optB88-vdW//rev-vdW-DF2 predicts that atomic H on O-precovered Ru(10-15) (8.9 O/nm²) (surface cell area 1.35 nm²) (remark: the same calculation in rev-vdW-DF2 missed its lab check on clean surfaces; the search may have missed a lower arrangement of the layer) has a formation energy with H2(g) as the reference state of -0.10 eV and a coverage-induced change in adsorption energy from the clean surface (positive if weaker) of 0.50 eV.

RPBE//rev-vdW-DF2 predicts that CH3C(C)CH adsorbed on Ir(111) (remark: the same calculation in rev-vdW-DF2 missed its lab check) has a formation energy relative to CH4(g) and H2(g) of 4.61 eV.

optB88-vdW//rev-vdW-DF2 predicts that NHN/Mo(110) (remark: the same calculation in rev-vdW-DF2 missed its lab check) has a formation energy relative to NH3(g) and H2(g) of -0.29 eV.

r²SCAN+rVV10//rev-vdW-DF2 gives Mo(CH3NCH2)(N(CH3)2)3 adsorbed on Si-terminated hexagonal MoSi2(10-11) (remark: the same calculation in rev-vdW-DF2 missed its lab check; some starts fell apart, so it may be short-lived) a formation energy ΔE_f with respect to solid molybdenum and gaseous CH4, NH3 and H2 of 7.29 eV.

DD-PBE0 gives N_O in a-InGaZnO4 (in place of O that had bonds to Ga (1.85 Å), Zn (2.05 Å) and In (2.16 and 2.55 Å), n-type limit (E_F at CBM), ½N2 and ½O2 reservoirs) (remark: a learned potential made the glass; not checked against measurements, and a related check on crystals missed; one site in one model) a formation energy of the defect in the +1 charge state of 5.94 eV and a formation energy of the defect in the -1 charge state of 3.45 eV.

r2SCAN gives one N atom replacing one O atom in amorphous In-Ga-Zn oxide (In:Ga:Zn atomic ratio 2:1:1) (for E_F at the conduction band minimum and ½N2 and ½O2 reservoirs, at the oxygen site formerly bound to gallium at 1.83 and 1.84 Å and zinc at 2.03 Å) (remark: a learned potential made the glass; not checked against measurements, and a related check on crystals missed; a single hole may be bound too weakly; one site in one model) a formation energy of the defect in the 0 charge state of 4.62 eV.

rev-vdW-DF2 predicts that Ta(HN(CH3)2)(NH2) adsorbed on N-terminated ε-TaN(10-11) (remark: this method missed its lab check) has a formation energy ΔE_f with respect to solid tantalum and gaseous CH4, NH3 and H2 of -0.35 eV.

RPBE//rev-vdW-DF2 predicts that SiFN(CH3)2* on Si-terminated TaSi2(10-12) (remark: the same calculation in rev-vdW-DF2 missed its lab check) has a ΔE_f (references: CH4(g), NH3(g), SiH4(g), HF(g), H2(g)) of 0.68 eV.

RPBE predicts that a single vacancy at the (210) surface of face-centered cubic aluminum (unreconstructed surface, larger 180-site supercell) (remark: not checked against measurements; this ideal face wouldn't be stable in equilibrium) has a formation energy relative to the bulk of -0.02 eV.

r2SCAN predicts that O-site Cl in amorphous In-Zn mixed oxide ([In]:[Zn] = 1:2) (for E_F at the conduction band minimum and ½Cl2 and ½O2 reservoirs, at the oxygen site formerly bound to zinc at 1.87 and 1.89 Å and indium at 2.13 Å) (remark: a learned potential made the glass; not checked against measurements; one site in one model) has a formation energy of the defect in the +1 charge state of 0.52 eV.

RPBE//rev-vdW-DF2 predicts that CCHCHCHCO/Rh(111) (remark: the same calculation in rev-vdW-DF2 missed its lab check) has a formation energy (gas-phase references: CH4, H2O, H2) of 7.17 eV.

RPBE//rev-vdW-DF2 predicts that C2 adsorbed on Si-terminated CoSi2(111) precovered with 8.1 O per nm² (1.12 nm² cell) (remark: the same calculation in rev-vdW-DF2 missed its lab check on clean surfaces; the surface itself rearranges; the layer rearranges into a lower form than its reference; an adsorbed state may be short-lived; the layer has a lower arrangement that the search missed; the search may have missed a lower arrangement of the layer; may include a further rebuilding of the surface) has a formation energy relative to CH4(g) and H2(g) of 4.39 eV and a coverage-induced change in adsorption energy from the clean surface (positive if weaker) of -0.23 eV.

HSE06 (relaxed in HSE06) gives an interstitial O2 molecule in amorphous In-Ga-Zn oxide (In:Ga:Zn = 3:2:1) (at a site beside a void where it rests at charge 0 as a triplet O2 molecule, with O bonded to no metal, and O bonded to no metal, Fermi level at the conduction band minimum, against O2 gas) (remark: a learned potential made the glass; not checked against measurements, and a related check on crystals missed; without dispersion; one site in one model) a formation energy of the defect in the 0 charge state of 1.49 eV, a formation energy of the defect in the -1 charge state of 0.83 eV and a formation energy of the defect in the -2 charge state of 0.39 eV.

r2SCAN predicts that F at an interstitial site in amorphous In-Ga-Zn oxide (In:Ga:Zn = 1:4:1 at. ratio) (mean over sites, Fermi level at the conduction band minimum, against ½F2) (remark: a learned potential made the glass; not checked against measurements) has a formation energy of the defect in the -1 charge state of -3.41 eV.

HSE06 gives oxygen interstitial in a-In2O3 (at a site where it rests at charge 0 as a peroxide ion, with O bonded to In at 2.13 Å, In at 2.32 Å, and O bonded to In at 2.18 Å, In at 2.20 Å, In at 2.47 Å, Fermi level at the conduction band minimum, against ½O2) (remark: a learned potential made the glass; not checked against measurements, and a related check on crystals missed; a single hole may be bound too weakly; one site in one model) a formation energy of the defect in the -1 charge state of 0.10 eV.

RPBE//rev-vdW-DF2 gives Ti(N(CH3)2)2(CH3)Cl adsorbed on Al-terminated Al3Ti(110) (remark: the same calculation in rev-vdW-DF2 missed its lab check) a formation energy w.r.t. Ti(s) + CH4(g) + NH3(g) + HCl(g) + H2(g) of 3.09 eV.